Computed values

Formula & Space group & Functional & net magnetic moment μ [Bohr magnetons per atom] \\
\hline
MoZn9 & Cmmm & r2SCAN & 0.00 \\
orthorhombic yttrium palladium silicide Y3Pd2Si3 & Cmcm & r2SCAN & 0.00 \\
beta-gallium(II) sulfide & - & HSE06 & 0.00 \\
monoclinic silver iodide AgI2 & C2/m & r2SCAN+rVV10 & 0.00 \\
HfZrCl6 & P-31m & r2SCAN+rVV10 & 0.00 \\
La2IrAs & Fm-3m & optB86b-vdW & 0.00 \\
cubic copper(II) sulfide & F-43m & r2SCAN+rVV10 & 0.00 \\
ZnTiN2 & Pmc21 & r2SCAN & 0.00 \\
MgPtSn & P-62m & r2SCAN & 0.00 \\
trigonal Lu-Y-Zr-In compound LuY3ZrIn3 & P-31m & r2SCAN & 0.00 \\
orthorhombic potassium cyanate & Pbcm & r2SCAN & 0.00 \\
tetragonal gallium antimonate & P-421m & r2SCAN & 0.00 \\